First-principles data

| compound | space group | system | measured | theory | remark | result |
|---|---|---|---|---|---|---|
| ordered In0.2Al0.8As0.6Sb0.4 | Cm | (010) surface, 6.3 Å film | - | hybrid DFT (HSE06) | - | theoretical VBM–CBM gap 0.81 eV |
| zeta-Fe2N-type CW2 | - | chromium replacing tungsten (Cr_W), 1 in 16 | - | TM | - | density of states within about 0.4 eV of the Fermi energy 0.520 states/eV per atom |
| intermetallic CaMgAgGa | F-43m | (110) surface, 9.8 Å film | - | PET-OMAD-S (machine-learned potential) | - | surface energy γ 0.64 J/m² |
| intermetallic ScCoRhSn | Pmmm | - | - | DFT (LDA) | doubtful: it includes the strain energy of another functional's geometry | E_mix (ref. ScCo2Sn and ScRh2Sn, both P4/mmm) 29.64 meV/atom |
| NaAuO2 | Cmcm | neutral Au vacancy, 48-atom cell | - | DSH | doubtful | theoretical widest band gap in the vicinity of the Fermi level 1.438 eV |
| MgZnO2 | Pmc21 | (010) surface, 11.2 Å film | Mg0.5Zn0.5O (alloy): band gap = 4.5 eV (film, metastable solid solution) | HSE06@PBE | - | theoretical VBM–CBM gap 3.49 eV |
| titanium silicide Ti5Si3 | I4/mcm | neutral boron interstitial defect (B_i), 32-atom cell | - | DFT (r2SCAN) | - | density of states within about 0.4 eV of the Fermi energy 0.918 states/eV per atom |
| MgRu2Sn2 | P4/mbm | (100) surface, 11.2 Å film | - | DFT (r2SCAN) | - | work function 4.40 eV |
| francium copper oxide FrCuO2 | Cmcm | (100) surface, 5.5 Å film | - | DFT (r2SCAN) | - | conduction band minimum below the vacuum level 1.72 eV |
| FeCuBi2O6 | R3 | neutral Cu vacancy, 40-atom cell | - | DFT-PBEsol | not the ground state | total magnetic moment per cell 11 μB; largest on-site spin moment 2.210 μB |
| Ag3Br6ClI2 | C2/m | - | - | PBEsol+D3 | doubtful: it includes the strain energy of another functional's geometry | E_mix (ref. AgIBr2 and AgClBr2, both C2/m) 5.925 meV/atom |
| ordered CdS0.2Se0.8 | I-4m2 | - | - | DFT-PBEsol | - | ΘD (elastic) 188.4 K |